Calculated properties

Al₃InAs₄ (P4̄3m), point defect Ba_Al, alloy with ordered site occupancies by r2SCAN meta-GGA (remark: this charge state isn't settled) => shortest Ba–As bond length, q = +1 2.92 angstrom, Ba off-site displacement, q = +1 1.01 angstrom